First-principles data

Ga3PSe3 (Cm) | DFT-HSE06 | energy of formation -0.61 eV/atom